First-principles data

PBE run on Sc2InN3 (space group Immm), [100] axis strained uniaxially by -2.4% (remark: without LO-TO splitting) finished: ω_max(Γ) = 554 cm^-1
HSE06@PBE run on CsCl-type CsAu (space group Pm-3m), +1.2% uniaxial strain along [001] finished: calculated smallest valence-to-conduction band gap at the same k-point = 1.970 eV
SevenNet-0 (machine-learned potential) run on PtNi3Si2 (space group P-3m1) finished: lowest optical phonon frequency at Γ (imaginary shown as negative) = 88.85 cm^-1
PBEsol+U run on HfZr2TiS8 (space group P-4m2) (remark: doubtful) finished: harmonic average of the effective mass of holes over crystal directions = 0.338 mₑ
rigid-ion Morse (force field) run on SnO2 (space group C2), under biaxial strain of +2% in the (001) plane finished: strain energy per atom = 3.472 meV/atom, ⟨σ_∥⟩ (tension positive) = 0.882 GPa
PET-MAD-S 1.6 (machine-learned potential) run on AgCd2InS4 (space group Pmn2_1) finished: lowest optical phonon frequency at Γ (imaginary shown as negative) = 29.32 cm^-1
PBE+D3(BJ) run on HfTiSSe3 (space group P3m1) finished: formation energy = -1.27 eV per atom
PBE+D3(BJ) run on HfGe2TiO8 (space group Pmm2), [010] axis strained uniaxially by +3% finished: average electron effective mass = 0.39 mₑ
PBEsol run on Li2AlGa2As (space group P3m1), under biaxial strain of +3% in the (10-10) plane (remark: doubtful) finished: strain energy per atom = 8.771 meV/atom
LDA run on Na2Si2O5 (space group P4/mmm), under biaxial strain of +0.5% in the (100) plane finished: strain energy per atom = -0.364 meV/atom, ⟨σ_∥⟩ (tension positive) = -1.538 GPa
PBE run on CuZnS2 (space group Pmc2_1), [100] axis strained uniaxially by -2.25% finished: lattice constant a = 3.643 Å, lattice parameter b = 6.582 Å, lattice parameter c = 6.290 Å, calculated density = 4.251 g/cm³, nearest-neighbor distance averaged over all atoms = 2.286 Å, shortest S–X distance (X in the first shell) = 2.272 Å
HSE06+D3(BJ)-ATM run on γ-InSe (space group R3m), [11-20] axis strained uniaxially by +0.8% finished: calculated smallest valence-to-conduction band gap at the same k-point = 0.950 eV [lab value: unstrained InSe (rhombohedral, R3m): smallest direct gap = 1.35 eV]
PBE run on Ga2ScAlO6 (space group R3) finished: average volume per atom = 10.2 A^3/atom
PBE+D3(BJ) run on TaTe2 (space group R-3m) finished: bulk resistivity × MFP, basal plane = 11.34 10⁻¹⁶ Ω m², ρλ along the c-axis = 36.71 10⁻¹⁶ Ω m²
HSE06@PBE run on Ge2As2Te5 (space group P-3m1), under biaxial strain of +1.6% in the (0001) plane (remark: doubtful: the step to a band edge, which was taken from another method's bands, may not hold here) finished: calculated energy band gap = 0.47 eV
PBE run on CuAu-ordered Ga2SbAs (space group P-4m2), under biaxial strain of -1.6% in the (110) plane (remark: without LO-TO splitting) finished: ω_max(Γ) = 238 cm^-1
PBE run on V2N (space group P4_2/mnm) finished: ρλ along the c-axis = 8.574 10⁻¹⁶ Ω m²
PBE run on GeSe, nanosheet, strained -1% along both in-plane axes finished: calculated smallest valence-to-conduction band gap at the same k-point = 2.528 eV
AM05 run on NiPtGeSi (space group Pm) finished: density of states within about 0.2 eV of the Fermi energy = 0.271 states/eV per atom
PBE run on MnFeAl2 (space group P4/mmm), uniaxial [100] strain of -1.5%, laterally clamped finished: density of states within about 0.2 eV of the Fermi energy = 0.778 states/eV per atom, Fermi-surface average of v_F = 2.717 10⁵ m/s, spin polarization near the Fermi level = -59.98 %, maximum local spin moment = 2.189 μ_B
PBE+D3 run on Ga4TeSe2S (space group R3m), +2.4% biaxial strain in the (0001) plane, other dimensions held finished: harmonic average of the effective mass of holes over crystal directions = 0.240 mₑ
HSE06@PBE run on Ag3SCl (space group R3) finished: calculated energy band gap = 1.58 eV
PBEsol run on TaP (space group P6_3/mmc), 2.5 GPa finished: average volume per atom = 15.3 A^3/atom
BLYP run on BiSbS3, sheet finished: CBM depth below vacuum = 4.80 eV
r2SCAN run on ScLuAl2O6 (space group P-3m1) finished: calculated energy band gap = 4.64 eV
PBEsol run on HfZrSn2Se8, nanosheet, uniaxial strain of +2.4% in the sheet plane, transverse to the shortest primitive vector, no Poisson relaxation finished: in-plane uniaxial stress (+ tensile, − compressive) = 1.230 N/m
PBEsol run on Mg5Zn2S7 (space group Immm) finished: calculated energy band gap = 0.85 eV
PBE run on LaCu2InO4 (space group C2/m), +2% (001) biaxial strain, out-of-plane dimension fixed (remark: without LO-TO splitting) finished: ω_max(Γ) = 582 cm^-1
PBE+D3(BJ) run on In3Ga5Te3Se5 (space group P3m1), under biaxial strain of -3% in the (0001) plane finished: lattice constant a = 3.859 Å, lattice parameter c = 33.52 Å, calculated density = 5.647 g/cm³, nearest-neighbor distance averaged over all atoms = 2.569 Å, shortest Se–X distance (X in the first shell) = 2.502 Å, longest center-to-vertex distance in the Se coordination polyhedron = 2.627 Å
PBEsol run on Pb2SnTiO6 (space group Pmm2), applied [100]–[001] shear of +4.5% finished: calculated energy band gap = 1.87 eV
HSE03 run on YCrAsS (space group P4/nmm), same cell size and shape as LaCrAsS finished: net magnetization = 0.00 μB per atom
revPBE run on RbKCuBr4 (space group I-4m2) (remark: doubtful: the run may have ended in a false, metastable or unconverged electronic or spin state) finished: net magnetization = 0.00 μB per atom